1. a-Ta2O5 with an OH site density of 4.7 sites/nm², reaction OH* + BuPO3H2 → O2P(OH)Bu* + H2O (BuPO3H2 = butylphosphonic acid), 1.27 nm² surface unit cell, gas-phase pressure of 10 Pa: transition-state theory on ωB97M-V//r2SCAN+rVV10 (remark: not checked against measurements; one patch of a glass that a learned potential made; the slab has a lower form; with estimated vibrations) Arrhenius activation energy for desorption of the gaseous product at 250 °C 1.21 eV, log10 of the desorption rate constant of the gaseous product in s⁻¹ at 250 °C 4.6
2. a-Al2O3 with an OH site density of 7.2 sites/nm², reaction [C2H5O]* + Hf(NMe2)4 → NMe2* + [C2H5O]Hf(NMe2)3 (Hf(NMe2)4 = tetrakis(dimethylamido)hafnium) at a full inhibitor layer of ethanol (bound by EtOH + OH* → C2H5O* + H2O; 5.4 per nm²), 1.11 nm² surface unit cell, gas-phase pressure of 10 Pa: transition-state theory on ωB97M-V//r2SCAN+rVV10 (remark: not checked against measurements; in the adsorbed product the ligand only bridges to the surface; one patch of a glass that a learned potential made; the separated products may be too high; the slab has a lower form; with estimated vibrations) Arrhenius activation energy for desorption of the gaseous product at 250 °C 1.34 eV, log10 of the desorption rate constant of the gaseous product in s⁻¹ at 250 °C 8.6
3. a-HfO2 with an OH site density of 6.7 sites/nm², reaction O-H* + AlMe3 → O-AlMe2* + CH4 (AlMe3 = trimethylaluminium), 1.19 nm² surface unit cell, gas-phase pressure of 10 Pa: transition-state theory on ωB97M-V//r2SCAN+rVV10 (remark: not checked against measurements; one patch of a glass that a learned potential made) Arrhenius activation energy for desorption of the gaseous product at 250 °C 0.12 eV, log10 of the desorption rate constant of the gaseous product in s⁻¹ at 250 °C 11.6
4. β-Si3N4(0001) with 6.0 OH and 6.0 NH per nm², reaction [C4H12NSi]* + Ru(tmm)(CO)3 → [C4H12NSi]Ru(tmm)(CO)2* + CO (Ru(tmm)(CO)3 = tricarbonyl(trimethylenemethane)ruthenium) at a full inhibitor layer of bis(dimethylamino)dimethylsilane (bound by SiMe2(NMe2)2 + H* → SiC4H12N* + C2H7N; 2.0 per nm²), 1.50 nm² cell, gas at 10 Pa: transition-state theory on rev-vdW-DF2//r2SCAN+rVV10 (remark: not checked against measurements; the slab has a lower form; with estimated vibrations) Arrhenius activation energy for desorption of the gaseous product at 250 °C 0.12 eV, log10 of the desorption rate constant of the gaseous product in s⁻¹ at 250 °C 13.0
5. amorphous SiO2 with a methylated surface, used as a model of SiOCH, having 2.8 Si-CH3 and 1.4 OH per square nanometer, reaction O-H* + Mo(NtBu)2(NMe2)2 → O-Mo(NtBu)2(NMe2)* + HNMe2 (Mo(NtBu)2(NMe2)2 = bis(tert-butylimido)bis(dimethylamido)molybdenum), 1.45 nm² surface unit cell, gas-phase pressure of 10 Pa: transition-state theory on optB88-vdW//r2SCAN+rVV10 (remark: not checked against measurements; one patch of a glass that a learned potential made; the slab may have a lower form) Arrhenius activation energy for desorption of the gaseous product at 250 °C 0.80 eV, log10 of the desorption rate constant of the gaseous product in s⁻¹ at 250 °C 10.5
6. amorphous TiO2 with 4.1 OH per nm², reaction O-H* + Mo(MeCp)(CO)2(NO) → O-Mo(CO)2(NO)* + MeCpH (Mo(MeCp)(CO)2(NO) = dicarbonyl(methylcyclopentadienyl)(nitrosyl)molybdenum), 1.46 nm² cell, gas at 10 Pa: transition-state theory on rev-vdW-DF2//r2SCAN+rVV10 (remark: not checked against measurements; one patch of a glass that a learned potential made) Arrhenius activation energy for desorption of the gaseous product at 250 °C 0.92 eV, log10 of the desorption rate constant of the gaseous product in s⁻¹ at 250 °C 8.5
7. W native oxide, modeled as a-WO3 with 4.1 OH/nm², reaction O-H* + MoO2Cl2 → O-MoO2Cl* + HCl at a full inhibitor layer of bis(dimethylamino)dimethylsilane (bound by SiMe2(NMe2)2 + 2 H* → SiC4H13N* + C2H7N; 2.0 per nm²), less one molecule per cell,, 1.46 nm² surface unit cell, gas-phase pressure of 10 Pa: transition-state theory on HSE06-D3(BJ)//r2SCAN+rVV10 (remark: not checked against measurements; one patch of a glass that a learned potential made; with estimated vibrations) Arrhenius activation energy for desorption of the gaseous product at 400 °C 0.56 eV, log10 of the desorption rate constant of the gaseous product in s⁻¹ at 400 °C 11.6
8. Cu2O(100) model of the Cu native oxide, with 5.6 bridging OH sites per nm², reaction Ru(cymene)(chd) → Ru(cymene)* + chd (with one of the surface's OH pulled off it and onto the Ru in the product's settled form; Ru(cymene)(chd) = (1,3-cyclohexadiene)(p-cymene)ruthenium), 1.43 nm² surface unit cell, gas-phase pressure of 10 Pa: transition-state theory on optB88-vdW//r2SCAN+rVV10 (remark: not checked against measurements; with estimated vibrations) Arrhenius activation energy for desorption of the gaseous product at 250 °C 0.82 eV, log10 of the desorption rate constant of the gaseous product in s⁻¹ at 250 °C 8.1
9. a-MoO3 with 4.1 OH/nm² (Mo native oxide model), reaction OH* + H2 → H* + H2O, 1.46 nm² surface unit cell, gas-phase pressure of 10 Pa: transition-state theory on rev-vdW-DF2//r2SCAN+rVV10 (remark: not checked against measurements; one patch of a glass that a learned potential made; other bonds change too) Arrhenius activation energy for desorption of the gaseous product at 250 °C 0.71 eV, log10 of the desorption rate constant of the gaseous product in s⁻¹ at 250 °C 10.1
10. a-Si2N2O surface with 1.7 NH2 nm⁻², 3.4 OH nm⁻² and 3.4 NH nm⁻², reaction O-H* + SiHCl3 → O-SiHCl2* + HCl, 1.18 nm² surface unit cell, gas-phase pressure of 10 Pa: transition-state theory on optB88-vdW//r2SCAN+rVV10 (remark: not checked against measurements; its edge-sharing tetrahedra may be unusually reactive; one patch of a glass that a learned potential made; the adsorbed by-product has given its proton to another atom; the slab has a lower form) Arrhenius activation energy for desorption of the gaseous product at 250 °C 0.64 eV, log10 of the desorption rate constant of the gaseous product in s⁻¹ at 250 °C 9.9
11. bare molybdenum(110), reaction C6H5* + H2 → C6H6 + H* at a full inhibitor layer of benzenethiol (bound by PhSH → C6H5* + S* + ½ H2; 2.0 per nm²), 1.54 nm² surface unit cell, gas-phase pressure of 10 Pa: transition-state theory on rev-vdW-DF2//r2SCAN+rVV10 (remark: r2SCAN+rVV10 missed its lab check on layers' densities and losses) Arrhenius activation energy for desorption of the gaseous product at 250 °C 2.19 eV, log10 of the desorption rate constant of the gaseous product in s⁻¹ at 250 °C -3.7